First-principles data

DFT-HSE06 run on anatase TiO2 in I41/amd, No. 141, calcium-on-titanium substitution (remark: this charge state isn't settled) finished: nearest-neighbour Ca–O distance, charge state +1 = 2.13 Å, distance of the Ca atom from the lattice site, charge +1 = 0.15 Å, distance of the Ca atom from the lattice site, charge 0 = 0.18 Å